{"compound": "one Na atom on free-standing pristine monolayer 1H-WSe2, at 2% biaxial tension", "method": "RPBE on r2SCAN+rVV10 geometries", "remark": "the same calculation in r2SCAN+rVV10 missed its lab check", "E_bind at the most favourable binding site, free-atom reference, positive when bound [eV]": 0.43, "ΔETS for atom permeation, referenced to the gas-phase atom [eV]": 4.72}